HSE06 on r2SCAN geometries gives an O atom (bonded to 1 Ga and 2 Zn at 1.82 to 1.91 Å) (the higher in coupling of 2 such) in amorphous Ga-Zn oxide (Ga:Zn = 1:1) (defect-free, quenched sample 7) (remark: such values missed their lab check; a learned potential made the glass) an oxygen-17 quadrupolar coupling C_Q of 3.90 MHz.
DFT (r2SCAN) gives W on Zn's site with added H near the interface of amorphous HfO2 on amorphous InGaZn4O7 (0.3 Å into the amorphous HfO2 from interface 1) (remark: one site in one model; the passivant doesn't stay bonded at the defect; this method missed its lab check) an O-H bond length, charge state +5 of 0.975 Å, a harmonic O-H stretch wavenumber, charge state +5 of 3575 1/cm, an anharmonically corrected O-H stretching frequency, q = +5 of 3369 1/cm, a harmonic O–deuterium stretch wavenumber, q = +5 of 2602 1/cm and an O-D stretch frequency including anharmonicity, defect charge +5 of 2493 1/cm.
r2SCAN-D4//ωB97X-D3(BJ) gives the product complex of the gas-phase ligand exchange Ir(acac)(CO)2 + TiCl4 → IrCl(CO)2 + Ti(acac)Cl3 (singlet; acac: acetylacetonate) (remark: not checked against measurements) an enthalpy relative to the separated reactants at 298 K of -80.8 kJ/mol.
binary-encounter-Bethe (BEB) theory on G0W0 levels//ωB97X-D3(BJ) predicts that gaseous V(SiH3)Cl3 (name: trichloro(silyl)vanadium) (remark: not checked against measurements) has an electron-impact total ionization cross section (TICS) at 70 eV of 18.2 Å², an electron-impact total ionization cross section (TICS) at 100 eV of 17.5 Å², an electron-impact total ionization cross section (TICS) at 200 eV of 13.6 Å², an electron-impact total ionization cross section (TICS) at 500 eV of 7.87 Å² and an electron-impact total ionization cross section (TICS) at 1000 eV of 4.74 Å².
DD-RSH-CAM gives substitutional tungsten on the hafnium site in ordered Hf$_{0.5}$Zr$_{0.5}$O$_{2}$ (P$\bar{1}$) (ordered alloy) (remark: the carriers may be the host's own; a charge may not be stable) a minimum stable charge q$_{min}$ of -4 e.
HSE06 on r2SCAN geometries gives Bi on As's site at the As core of the perfect 60° dislocation in GaAs (F-43m) (Burgers vector 1/2⟨110⟩, line along ⟨110⟩, glide plane (111), core structure: glide set, with a 5/7 ring and a single period, one defect per 16.0 Å of line) (remark: the same calculation in r2SCAN missed its lab check in Si) a binding energy to the dislocation in charge state 0 (positive = attractive) of 0.54 eV.
RPBE predicts that Cu at the coincidence interface of Ir(111) with N-terminated wurtzite AlN(000-1) (one solute atom per 0.77 nm², matched at 4:3 surface cells, rotated by 30°, AlN strained by 1% and 1%) (remark: the same calculation in r2SCAN missed its lab check; an idealized interface, with no sites tried inside the AlN; the fracture surfaces are metastable) has a free-surface minus interface segregation energy per solute atom (Rice-Wang, negative = embrittling), with the solute on the Ir fracture surface of -1.28 eV.
optB88-vdW//rev-vdW-DF2 predicts that the step Al(N(CH$_{3}$)$_{2}$)2(EtCp)* ⟶ Al(N(CH$_{3}$)$_{2}$)2* + (EtCp)* over Al-terminated NiAl(100) (remark: the same calculation in rev-vdW-DF2 missed its lab check; an adsorbate's ring lies on the surface, and has nearly left its metal; the barrier may be far too high, as the path may not begin at the reactant's lowest pose; an earlier saddle may be higher; no saddle was found on the path) has an energy barrier of the proposed pathway from the adsorbed reactant of 0.56 eV.
DFT (r2SCAN) gives a Zn atom (bonded to 4 O; 3.85 Å from the defect) at an O vacancy holding one H (charge +1; as H on metal; the missing O was bonded to 2 In and 1 Zn; nearest metals In at 2.0 Å, Zn at 2.1 Å, In at 2.1 Å, Zn at 2.9 Å and Ga at 3.6 Å) in amorphous InGaZnO_x (In/Ga/Zn molar ratio 2/1/2) (remark: not checked against measurements; a learned potential made the glass; without the cell's charged background, about 0.2 eV higher per unit of positive charge; with the core hole its sign may differ) an initial-state Zn 1s binding energy relative to the average for zinc in the defect-free film of 0.16 eV and an initial-state Zn 1s core-level binding energy shift relative to the same atom in the defect-free structure of 0.10 eV.
HSE06 on r2SCAN geometries predicts that a Zn atom (neighbours O at 1.86, 1.91, 2.01 and 2.17 Å; nearest metal In at 3.10 Å; 3.87 Å from the defect) at interstitial H (charge +1; as a hydroxyl; nearest metals Ga at 2.7 Å, Ga at 2.7 Å, In at 2.8 Å, In at 2.8 Å and In at 3.0 Å) in amorphous InGaZnO_x (In/Ga/Zn molar ratio 4/1/1) (remark: such values missed their lab check; a learned potential made the glass) has a QCC C_Q for Zn-67 of -27.9 MHz and a η$_{Q}$ of 0.70.
G0W0@ωB97X-D3(BJ)//ωB97X-D3(BJ) gives gaseous SiClBrI2 (name: bromochlorodiiodosilane) (remark: not checked against measurements) a binding energy of the occupied level numbered 11 from the HOMO, degenerate sets counted once of 21.5 eV, a binding energy of the occupied level numbered 12 from the HOMO, degenerate sets counted once of 22.2 eV, a binding energy of the occupied level numbered 13 from the HOMO, degenerate sets counted once of 24.8 eV and a binding energy of the occupied level numbered 14 from the HOMO, degenerate sets counted once of 26.1 eV.
hybrid DFT (HSE06) gives an N vacancy near the interface of Si3N4 on the polar faces of Al0.25Ga0.75N (3.9 Å into the Al0.25Ga0.75N from interface 1, the metal face, (0001), of Al0.25Ga0.75N against Si3N4) (remark: one site in one model; shallow levels aren't counted) a thermodynamically stable charge state for E$_{F}$ at the Al$_{0.25}$Ga$_{0.75}$N valence band maximum of 3 e and a q (E$_{F}$ at Al$_{0.25}$Ga$_{0.75}$N CBM) of -1 e.
r2SCAN+rVV10 on rev-vdW-DF2 geometries gives an ordered monolayer of the thiol C18H38S (R-SH → RS* + H*, R = octadecyl, H* on a surface anion) on bare α-Al$_{2}$O$_{3}$(1$\bar{1}$02) slab (coverage 4.11 molecules nm⁻², 1 per surface cell) (remark: not checked against measurements) a SAM formation energy per molecule vs the unfunctionalized surface and gas-phase precursor (negative if exothermic) of -3.14 eV.
DFT (r2SCAN) gives a Si dangling bond (backed by two Si and one O) with added SH near the interface of La-doped HfO2/SiO2 on Si(001) (bottom interface Si(001)/SiO$_{2}$, no. 4, 0.4 Å on the Si side) (remark: one site in one model; the site was built around H, so may be tight; a lower structure may be missing; its depth differs with its charge; not checked against measurements) a passivation reaction energy (negative if exothermic) exchanging atoms with orthorhombic S8 and H2 molecules (Fermi level at mid-gap of Si) of -2.12 eV and a reaction energy ΔE of defect + H$_{2}$S → passivated defect + 1/2 H$_{2}$ (Fermi level at Si midgap, negative when exothermic) of -1.84 eV.
DFT (r2SCAN) gives an O atom (bonded to 3 Ga; to 4 Ga without the defect; 3.03 Å from the defect) at an O vacancy (charge +2; the missing O was bonded to 3 Ga; nearest metals Ga at 2.1 Å, Ga at 2.5 Å, Ga at 2.8 Å, Ga at 3.1 Å and Ga at 3.2 Å) in amorphous In-Ga mixed oxide with a molar In-to-Ga ratio of 1:5 (remark: such values missed their lab check; a learned potential made the glass) an oxygen-17 quadrupolar coupling C_Q of 3.86 MHz and a η$_{Q}$ of 0.58.
HSE06 on r2SCAN geometries gives a recoiling As atom in AlAs (F-43m) (bonded to 4 Al, 144-atom cell at 0 K, kicked about 3° off [-1-1-1], 3° from pointing at a bonded neighbour, on a line that passes 0.1 Å from the Al atom 2.5 Å ahead, one trajectory after a recoil of 11.9 eV) (remark: not checked against measurements) an excess energy of the relaxed damaged cell over the undamaged cell of 5.48 eV.
hybrid DFT (HSE06) predicts that substitutional arsenic on the yttrium site in YAG (yttrium aluminium garnet) (Ia$\bar{3}$d) (remark: the host's gap may be too narrow) has a (0/-2) charge transition level above the VBM of 4.91 eV and a (0/-2) charge transition level below the CBM of 1.38 eV.
binary-encounter-Bethe (BEB) theory on G0W0 levels//ωB97X-D3(BJ) predicts that gaseous AlH(NMe2) (name: (dimethylamido)hydridoaluminium) (remark: not checked against measurements) has an electron-impact total ionization cross section (TICS) at 8 eV of 0.0223 Å², an electron-impact total ionization cross section (TICS) at 10 eV of 0.614 Å², an electron-impact total ionization cross section (TICS) at 12 eV of 1.33 Å², an electron-impact total ionization cross section (TICS) at 15 eV of 2.78 Å², an electron-impact total ionization cross section (TICS) at 20 eV of 5.66 Å² and an electron-impact total ionization cross section (TICS) at 30 eV of 9.47 Å².
r2SCAN molecular dynamics gives the recoil ejection of AlF from the surface of AlN(0001) with three F for every four top Al atoms (center-of-mass impulse on AlF along the outward normal, with its Al atom 1.67 Å below the highest atom and 3 Al-N bonds to the substrate, cell area 1.00 nm², T = 0 K) (remark: not checked against measurements) an estimated outward kinetic energy of the ejected AlF after a recoil of 13.59 eV of 0.73 eV.
r2SCAN+rVV10 gives a gain peak (mostly the antisymmetric deformation of CH3 bonded to N; the 3rd highest in wavenumber of 3 such) in the infrared difference spectrum (after less before, reacting groups only, field normal to the surface, 20 cm-1 line width) of the step Hf(NMe2)4 → Hf(NMe2)3* + NMe2* on p(2×2)-O on Ru(0001) at a quarter monolayer in hcp hollows (slab model with a cell area of 1.0 nm²) (remark: not checked against measurements; the product may have lower forms) an IR intensity gain per cell, expressed as a single line of equal peak height of 2.3 km/mol.
r2SCAN-D4//ωB97X-D3(BJ) predicts that the gas-phase reaction Hf(MeCp)2(CH3)2 + Si(OH)(NH2)3 → Hf(OSi(NH2)3)(MeCp)2(CH3) + CH4 (second reactant: a molecular model of a silanol on nitride; surface modeled: silicon nitride) (remark: not checked against measurements) has an activation enthalpy ΔH‡ at 298 K for the singlet pathway from isolated reactants of 1.6 kJ/mol.
DFT (PBEsol) predicts that Ruddlesden-Popper Sr5Ti4O13 with 2 Pb for Sr in 2 formula units (lowest arrangement found, stress-free, space group P-1) (remark: not checked against measurements) has a calculated E$_{g}$ of 1.62 eV.
HSE06 ΔSCF on r2SCAN geometries gives an O atom (neighbours Ga at 1.84 Å (which has 4 O), In at 2.16 Å (4 O), In at 2.19 Å (6 O), In at 2.44 Å (6 O); 2.66 Å from the defect) at an O vacancy (charge +2; the missing O was bonded to 2 In, 1 Ga and 1 Zn; nearest metals Zn at 2.3 Å, Ga at 2.3 Å, In at 2.4 Å, In at 2.4 Å and Zn at 3.7 Å) in amorphous InGaZnO4 (cooled at 3 K/ps) (remark: not checked against measurements; a learned potential made the glass; without the cell's charged background, about 0.2 eV higher per unit of positive charge) an O 1s core-level shift (CLS) from the mean O binding energy in the pristine film of 0.41 eV.
HSE06 on r2SCAN geometries gives the O atom (of those within 4 Å) whose 1s level changes most at an O vacancy holding two H (charge 0) in amorphous In-Zn mixed oxide with a molar In-to-Zn ratio of 1:2 (remark: such values missed their lab check; a learned potential made the glass; some sites include a lasting rearrangement of the glass) a mean magnitude of the ¹⁷O quadrupolar coupling constant C_Q over 8 sites of 3.79 MHz, a ¹⁷O NMR quadrupolar coupling magnitude abs(C_Q), lowest of 8 sites of 1.64 MHz, a max abs(C_Q) of ¹⁷O over 8 sites of 6.01 MHz, a SD (1σ) of abs(C_Q) for ¹⁷O over 8 sites of 1.38 MHz, an absolute value of C_Q(¹⁷O), averaged over the 3 sites with 2 In + 1 Zn coordination of 4.49 MHz and an absolute value of C_Q(¹⁷O), averaged over the 3 sites with 2 In + 2 Zn coordination of 2.95 MHz.
harmonic transition-state theory on RPBE//rev-vdW-DF2 predicts that the surface step AlH(CH$_{3}$)$_{2}$* + CuI* → AlH(CH$_{3}$)$_{2}$I* + Cu* on the Al/Cu-terminated (101) surface of θ-CuAl$_{2}$ (remark: a bond is so stretched that an adsorbate may be little more than its pieces) has a log10 k$_{b}$ (s⁻¹ per site, unit coverages) at 300 °C of 7.3.
DFT (PBEsol) gives one adsorbed Zn atom on an Cu(100) substrate (remark: the same calculation in r2SCAN+rVV10 missed its lab check on barriers) an activation energy for adatom hopping along the easiest direction of 0.384 eV and an energy barrier for the exchange mechanism with a surface atom of 0.935 eV.
rev-vdW-DF2//r2SCAN+rVV10 gives the reaction CH2* → CH* + H* (decomposition of an adsorbed fragment; the group's H moves to a surface Si atom that is two bonds from its site) bridging the two atoms of one dimer (Si and Si) on otherwise clean Si0.5Ge0.5(001)-2×1, strained to the lattice of Si (−2.0%) (2.36 nm² cell) (remark: not checked against measurements; one random arrangement of the alloy) an E$_{rxn}$ of 0.42 eV and a reaction energy for forming the product at the most favorable site found of 0.41 eV.
PBEsol on r2SCAN geometries gives sodium diffusing by the vacancy mechanism in columbium carbide (Fm$\bar{3}$m) (substituting for Nb, as a complex with a vacant Nb site) (remark: the same calculation in r2SCAN missed its lab check; the ideal crystal is unstable in this method; an upper bound) a diffusion activation energy at constant vacancy concentration of 4.43 eV.
DFT (PBEsol) gives W_ad on Si/W-terminated C11b-WSi$_{2}$(103) (non-reconstructed surface) (remark: the same calculation in r2SCAN missed its lab check on pure metals' adatoms; its lowest form is W on Si's site plus Si adatom; a lower path may exist; may not be converged with the cell's size; this ideal face wouldn't be stable in equilibrium) an energy barrier to migration at right angles to [010] of 1.71 eV, a diffusion activation energy normal to [010], including the defect formation energy, for the stoichiometric crystal at 300 °C of 3.56 eV and a TS energy across [010] relative to the unreconstructed defect of 1.30 eV.
ωB97M-V//ωB97X-D3(BJ) (ωB97X-V for some structures) predicts that the gas-phase oxygen transfer MoCp(CO)(NO) + N2O → MoOCp(CO)(NO) + N2 (remark: this method missed its lab check on activation energies; a far lower saddle may exist) has an activation enthalpy ΔH‡ at 298 K for the singlet pathway from isolated reactants of -4.3 kJ/mol.
PBE0-D3(BJ)/SMD//B3LYP-D4 gives the aqueous cleavage of the Si-O bond of SiF3-OSiH3 (a cluster model of SiO2) by acid hydrolysis with H3O⁺ (4 further explicit waters, etchant at 1 mol/L, associative path) (remark: this method missed its lab check; the change with temperature is unreliable; probably too high, as the hydronium must stay beside the bond) a log₁₀(k$_{TST}$/s⁻¹) per bond (80 °C, [etchant] = 1 M) of 3.3 and a log₁₀(k$_{TST}$/s⁻¹) per bond (160 °C, [etchant] = 1 M) of 3.4.
RPBE gives a single Al adatom at a close-packed step of Rh(100) (remark: the same calculation in r2SCAN+rVV10 missed its lab check on metal adatoms) an E$_{ads}$(step foot) relative to the gas-phase atom (negative = exothermic) of -5.046 eV.